DFT results

Compound; System; Theory; Remark; BE(W 4f7/2) relative to the Fermi edge with single-line experimental calibration [eV]; ΔBE(W 4f7/2) vs. the substrate peak [eV]; ΔBE_initial(W 4f7/2) vs. substrate peak [eV]; Final-state (screening) contribution to the W 4f7/2 binding energy shift from the substrate line [eV]
bare W(110) slab; "surface W atom (bonded to 10 W, and to Ti of the adsorbate; level with the adsorbate-free surface's top heavy atom; one of 2 alike) beside the adsorbed product of the step Ti(NMe2)3* → Ti(NMe2)2* + NMe2* (earlier: Ti(NMe2)4 dissociates at its bond to NMe2), surface coverage 0.88 nm⁻²"; r2SCAN ΔSCF on r2SCAN+rVV10 geometries; "its lab check passed, but had no case like this; the product may have lower forms"; 30.78; -0.61; -0.52; -0.09